Calculated properties

In2O3 in the Ia-3 structure with 1.56% substitution of In by Mo (4.8×10²⁰ cm⁻³), periodic array of neutral dopants, site beside 6 O, at the undoped r2SCAN lattice, site symmetry -3, no spin-orbit coupling; r²SCAN (remark: not checked against measurements; another form is close in energy, and other methods may prefer it; dopant states pin the Fermi level, so the carrier count is an estimate); electron Fermi energy referenced to the conduction band edge: 0.487 eV
2H-MoSe2 (P63/mmc) with a substitutional Br_Se density of 3.2×10²⁰ cm⁻³ (1% of the Se sublattice), bulk layered crystal, periodic array of neutral dopants, at the undoped r2SCAN+rVV10 lattice, no spin-orbit coupling; r2SCAN on r2SCAN+rVV10 geometries (remark: not checked against measurements); Fermi level relative to the conduction band minimum in the rigid-band model of the undoped host with the same number of electrons: 0.083 eV; D(E_F) for rigid bands of the pure host at matched electron density: 6.1e+21 per eV per cm³
InAlP2 in space group P-4m2 doped to 3.4×10²⁰ cm⁻³ with Te on the P sublattice (1.56% of sites), ordered alloy, periodic array of neutral dopants, at the undoped r2SCAN lattice, no spin-orbit coupling; LAK on r2SCAN geometries (remark: not checked against measurements; the sampled k-points may miss some valleys); electron Fermi energy referenced to the conduction band edge: 0.165 eV
BAs (F-43m) with 3.12% of the B atoms replaced by Si (1.1×10²¹ cm⁻³), periodic array of neutral dopants, at the undoped r2SCAN lattice, no spin-orbit coupling; LAK on r2SCAN geometries (remark: not checked against measurements); electron Fermi energy referenced to the conduction band edge: 0.283 eV
In2O3 (Ia-3) with Re on 3.12% of the In sites (9.5×10²⁰ cm⁻³), periodic array of neutral dopants, site beside 6 O, at the undoped r2SCAN lattice, site symmetry -3, no spin-orbit coupling; LAK on r2SCAN geometries (remark: not checked against measurements); electron Fermi energy referenced to the conduction band edge: 1.138 eV
ZnSe (F-43m) with Al on 1.56% of the Zn sites (3.4×10²⁰ cm⁻³), periodic array of neutral dopants, at the undoped r2SCAN lattice, no spin-orbit coupling; LAK on r2SCAN geometries (remark: not checked against measurements); electron Fermi energy referenced to the conduction band edge: 0.795 eV
hexagonal InN (P63mc) in which C substitutes for 2.78% of the In (dopant concentration 8.9×10²⁰ cm⁻³), periodic array of neutral dopants, at the undoped r2SCAN lattice, site symmetry m, no spin-orbit coupling; TASK on r2SCAN geometries (remark: not checked against measurements); Fermi level relative to the conduction band minimum in the rigid-band model of the undoped host with the same number of electrons: 1.530 eV; D(E_F) for rigid bands of the pure host at matched electron density: 1.5e+21 per eV per cm³
hexagonal ZnO (P63mc) in which Ge substitutes for 2.08% of the Zn (dopant concentration 8.8×10²⁰ cm⁻³), periodic array of neutral dopants, at the undoped r2SCAN lattice, site symmetry 3m, no spin-orbit coupling; TASK on r2SCAN geometries (remark: not checked against measurements; the Fermi level is uncertain); electron Fermi energy referenced to the conduction band edge: 1.412 eV
F-43m GaP host with selenium incorporated at 1.56% of the phosphorus lattice positions (3.9×10²⁰ cm⁻³), periodic array of neutral dopants, at the undoped r2SCAN lattice, no spin-orbit coupling; LAK on r2SCAN geometries (remark: not checked against measurements); Fermi level relative to the conduction band minimum in the rigid-band model of the undoped host with the same number of electrons: 0.138 eV; D(E_F) for rigid bands of the pure host at matched electron density: 4.5e+21 per eV per cm³
InGaZnO4 (R3m) with Re on 11.1% of the In sites (1.4×10²¹ cm⁻³), crystal with Ga and Zn in separate layers, periodic array of neutral dopants, at the undoped r2SCAN lattice, no spin-orbit coupling; r²SCAN (remark: not checked against measurements); electron Fermi energy referenced to the conduction band edge: 1.265 eV
F-43m BP host with selenium incorporated at 1.56% of the phosphorus lattice positions (6.7×10²⁰ cm⁻³), periodic array of neutral dopants, at the undoped r2SCAN lattice, no spin-orbit coupling; r²SCAN (remark: not checked against measurements); electron Fermi energy referenced to the conduction band edge: 0.187 eV
cubic BN (F-43m) with O on 1.56% of the N sites (1.3×10²¹ cm⁻³), periodic array of neutral dopants, at the undoped r2SCAN lattice, no spin-orbit coupling; LAK on r2SCAN geometries (remark: not checked against measurements); E_F relative to the CB edge (undoped host, equal number of excess electrons, jellium countercharge): 0.468 eV